| crystal | space group | theory | remark | bulk over shear modulus | longitudinal sound speed [km/s] | transverse sound speed [km/s] | mean sound speed [km/s] | Debye temperature [K] | minimum lattice thermal conductivity [W/(m K)] |
|---|---|---|---|---|---|---|---|---|---|
| In₅Ag₂Ba | Immm | r2SCAN | metallic, and in good metals electrons carry most of the heat | 2.09 | 3.33 | 1.80 | 2.01 | 202 | 0.44 |